First-principles data

Co (space group #194), step running along the [0001] direction on the (10-10) facet, vicinal surface: (4-1-30), unreconstructed, step height: one layer, terrace width: 8.6 Å, terrace termination: short d_12, edge termination: lowest PBEsol energy, min. CN: 7 (Co) by DFT-PBEsol (remark: the same calculation in r2SCAN+rVV10 missed its lab check) → E_step per period along the step 640 meV, step line energy 161.6 meV/Å